D022 VAl3 (I4/mmm)
functional: MS-B86bl
density of states N(E) averaged over approximately E_F ± 0.4 eV: 0.258 states/eV per atom

Ca6Sc2N2BiSb3 (C2)
functional: optB88-vdW
density of states N(E) averaged over approximately E_F ± 0.4 eV: 0.080 states/eV per atom